Zr4MoIr3 [I4/mmm]
functional: HSE06 hybrid DFT
density of states within about 0.4 eV of the Fermi level: 0.323 states/eV per atom

(110) Co<sub>4</sub>PdAl<sub>5</sub> surface [P4/mmm, no. 123], 7.9-Å-thick slab
functional: BEEF-vdW
remark: doubtful: it includes the strain energy of another functional's geometry
surface energy: 2.09 J/m2